DFT results

We ran r2SCAN meta-GGA on BAs in F-43m (in shear on (110) along [001], other stresses relaxed) and found that its distance between the B-As neighbours that the load stretches most (at 0% shear strain) is 2.072 Å, its distance between the B-As neighbours that the load stretches most (at 1.4% shear strain) is 2.082 Å, its distance between the B-As neighbours that the load stretches most (at 3.5% shear strain) is 2.097 Å, its distance between the B-As neighbours that the load stretches most (at 7% shear strain) is 2.126 Å, its distance between the B-As neighbours that the load stretches most (at 10.5% shear strain) is 2.160 Å and its distance between the B-As neighbours that the load stretches most (at 14% shear strain) is 2.199 Å.